First-principles data

Ca1 Li1 Si2 (space group #62) by r2SCAN+rVV10 => incompressibility 51 GPa